DFT (r2SCAN) predicts that NbAl in Cmmm, no. 65 has a heat of formation of -0.35 eV per atom.
r2SCAN+rVV10 predicts that Sc2Mg3Ru in P4/mmm has a heat of formation of -0.28 eV per atom.
DFT (r2SCAN) gives UFe₃B₂ in P6/mmm, no. 191 a heat of formation of -0.24 eV per atom.
DFT (r2SCAN) gives AuSn₈W₇O₃₂ in P1, no. 1 a heat of formation of -1.84 eV per atom.
DFT (r2SCAN) predicts that CaFe₂Si₂ in I4/mmm, no. 139 has a heat of formation of -0.35 eV per atom.
r2SCAN+rVV10 predicts that LiSnTe2 in C2/c has a heat of formation of -0.57 eV per atom.
DFT (r2SCAN) predicts that YPd4Au7 in P-1 has a heat of formation of -0.34 eV per atom.
DFT (r2SCAN) gives D019 La₃Al a heat of formation of -0.26 eV per atom.